Computed values

compound	symmetry	system	theory	remark	result
tetragonal ordered Ge₀.₅SiSn₀.₅C	I4̄m2, No. 119	bismuth substituting for tin (Bi_Sn), site fraction 1/5	GGA-PBEsol	-	density of states within about 0.4 eV of the Fermi level 0.178 states/eV per atom
rhombohedral HfNbCN	R3m, No. 160	-	GGA-PBE	-	density of states within about 0.4 eV of the Fermi level 0.312 states/eV per atom
infinite-layer CaCuO₂	-	neutral calcium antisite on the copper site (Ca_Cu), 32 atoms/cell	GGA-PBEsol	-	density of states within about 0.4 eV of the Fermi level 0.156 states/eV per atom
trigonal ordered Sn₀.₃₇₅Ge₀.₃₇₅Si₀.₂₅	P3m1, No. 156	neutral silicon interstitial (Siᵢ), 32 atoms/cell	r²SCAN	-	density of states within about 0.4 eV of the Fermi level 0.186 states/eV per atom
hexagonal ThRu₃B₂	P6/mmm, No. 191	-	GGA-PBEsol	-	density of states within about 0.4 eV of the Fermi level 0.679 states/eV per atom; shear modulus (Hill average) 108.9 GPa; Young's modulus (Hill average) 285.3 GPa; elastic constant C11 418.2 GPa; elastic constant C12 181.9 GPa; elastic constant C13 162.1 GPa
rhombohedral Si₉C	R3m, No. 160	nitrogen substituting for carbon (N_C), site fraction 1/4	GGA-PBEsol	doubtful	density of states within about 0.4 eV of the Fermi level 0.108 states/eV per atom
hexagonal SiC	P6₃/mmc, No. 194	-	GGA-PBE	doubtful	density of states within about 0.4 eV of the Fermi level 0.098 states/eV per atom
monoclinic ordered Zr₀.₂₅Ti₀.₇₅Si₀.₇₅Ge₀.₂₅	Pm, No. 6	neutral silicon vacancy (V_Si) (site 2 of 3), 32 atoms/cell	GGA-PBE	-	density of states within about 0.4 eV of the Fermi level 0.563 states/eV per atom
monoclinic ordered Ge₀.₂Sn₀.₈	C2/m, No. 12	-	GGA-PBE	-	density of states within about 0.4 eV of the Fermi level 0.100 states/eV per atom
hexagonal Zr₁₀Al₃Sb₃	P6̄2m, No. 189	gallium substituting for aluminum (Ga_Al), site fraction 1/6	vdW-DF	-	density of states within about 0.4 eV of the Fermi level 0.659 states/eV per atom
rhombohedral AsP₃	R3̄m, No. 166	-	PBE+D3(BJ)	-	density of states within about 0.4 eV of the Fermi level 0.170 states/eV per atom; energy of mixing from As and P in the R-3m structure 45.11 meV/atom
Nb₂AlC MAX phase	-	boron substituting for carbon (B_C), with 25% boron	GGA-PBEsol	-	density of states within about 0.4 eV of the Fermi level 0.374 states/eV per atom
trigonal ordered MoVSe₀.₅Te₃.₅	P3m1, No. 156	-	rVV10	-	density of states within about 0.4 eV of the Fermi level 0.400 states/eV per atom; spin polarisation near the Fermi level -8.99 %; largest spin moment on one atom 0.945 μB
TaWS₄	-	sheet	GGA-PBE	-	density of states within about 0.4 eV of the Fermi level 0.383 states/eV per atom
monoclinic ordered W₀.₆Mo₀.₄Si₂	C2/m, No. 12	-	LDA (VWN)	-	density of states within about 0.4 eV of the Fermi level 0.129 states/eV per atom
orthorhombic ordered Sn₀.₃₇₅Si₀.₁₂₅Ge₀.₅	Amm2, No. 38	-	GGA-PBE	-	density of states within about 0.4 eV of the Fermi level 0.403 states/eV per atom; energy of mixing from SnGe and SiGe in the Fmmm structure 28.47 meV/atom
orthorhombic CSi₇	Amm2, No. 38	neutral carbon vacancy (V_C), 32 atoms/cell	GGA-PBE	-	density of states within about 0.4 eV of the Fermi level 0.210 states/eV per atom
rock-salt ZrN	Fm3̄m, No. 225	tungsten substituting for zirconium (W_Zr), site fraction 1/16	GGA-PBEsol	doubtful	density of states within about 0.4 eV of the Fermi level 0.321 states/eV per atom
tetragonal AgTa₂Sb₃	P4̄m2, No. 115	neutral silver vacancy (V_Ag), 24 atoms/cell	GGA-PBE	-	density of states within about 0.4 eV of the Fermi level 0.554 states/eV per atom
HfPtSe4	P-3m1	neutral Hf vacancy, 24-atom cell	rev-vdW-DF2	-	density of states within about 0.4 eV of the Fermi level 0.434 states/eV per atom
tetragonal ordered Sr₀.₅Ba₀.₅NbO₃	P4/mmm, No. 123	fluorine substituting for oxygen (F_O) (site 2 of 2), with 16.7% fluorine	r²SCAN	-	density of states within about 0.4 eV of the Fermi level 0.350 states/eV per atom
TaTi3Si4	Pmmm	-	GGA-PBE	-	density of states within about 0.4 eV of the Fermi level 0.576 states/eV per atom
trigonal GaAlNAs	P3m1, No. 156	-	PBE+D3(BJ)	-	density of states within about 0.4 eV of the Fermi level 0.142 states/eV per atom
monoclinic GeSiCSn	Pm, No. 6	neutral silicon interstitial (Siᵢ), 24 atoms/cell	r2SCAN+SOC	-	density of states within about 0.4 eV of the Fermi level 0.203 states/eV per atom